{"compound": "strontium aluminum silicide (SrAl2Si2)", "space_group": "P-3m1, #164", "system": "structure optimized with r2SCAN", "method": "HSE06 + Boltzmann transport with a constant mean free path", "remark": "the same calculation in r2SCAN missed its lab check; its Fermi surface is small, so slight doping could change this greatly; the mean Hall coefficient's sign depends on the scattering that is assumed; so anisotropic that a polycrystal's value can lie far from the mean", "ordinary weak-field Hall coefficient at 295 K (negative if electron-like) (field along a) [×10⁻¹⁰ m³/C]": -97.0, "ordinary weak-field Hall coefficient at 295 K (negative if electron-like) (field along c) [×10⁻¹⁰ m³/C]": -71.5, "ordinary weak-field Hall coefficient at 295 K (negative if electron-like) (averaged over directions) [×10⁻¹⁰ m³/C]": -88.5}
{"compound": "ZrRuAs", "space_group": "P-62m", "system": "r2SCAN structure", "method": "LAK + Boltzmann transport with a constant mean free path", "remark": "the same calculation in r2SCAN missed its lab check; so anisotropic that a polycrystal's value can lie far from the mean", "ordinary weak-field Hall coefficient at 295 K (negative if electron-like) (field along a) [×10⁻¹⁰ m³/C]": -0.629, "ordinary weak-field Hall coefficient at 295 K (negative if electron-like) (field along c) [×10⁻¹⁰ m³/C]": 18.8, "ordinary weak-field Hall coefficient at 295 K (negative if electron-like) (averaged over directions) [×10⁻¹⁰ m³/C]": 5.83}